Calculated properties

* WZrN2 in P3m1: SevenNet-0 (machine-learned potential) volume 11.0 Å³/atom
* BaFCl in P4/nmm: optB88-vdW (remark: without LO-TO splitting) highest optical phonon frequency at Γ 287 1/cm
* Cr3Zr4N7 in C2/m, -2% uniaxial strain parallel to [100]: DFT-PBEsol volume 10.5 Å³/atom
* SnZrSr2O6 in P4/mmm: SevenNet-0 (machine-learned potential) volume 14.4 Å³/atom
* ReNbS2Se2 in P-6m2: optB88-vdW calculated Eg 0.00 eV
* monoclinic InSe: PBE+D3(BJ) volume 25.7 Å³/atom
* Fe3RuC4 in R3: DFT (LDA) calculated minimum direct energy gap 0.466 eV
* Sn2Cu3Pd3 in Pmm2: DFT-PBEsol formation energy -0.30 eV/atom